## AlInSrAs₂ (P3̄m1)
hybrid DFT (HSE06) results
calculated VBM–CBM gap: 0.46 eV